Computed values

## AsNbO<sub>4</sub> (space group Cmcm, orthorhombic)
PBE results
lowest optical phonon frequency at Γ (imaginary shown as negative): -189.8 1/cm
average ε<sub>∞</sub>: 6.657
n<sub>avg</sub> (long-wavelength limit, mean over directions): 2.580